According to AM05, PdAu4Ag4 (I4/mmm) (remark: doubtful: it includes the strain energy of another functional's geometry) has a formation energy from the elements of -0.06 eV/atom.

According to SCAN+rVV10, Co3Ni5 (P2/m) (remark: doubtful: it includes the strain energy of another functional's geometry) has a formation energy from the elements of -0.01 eV/atom.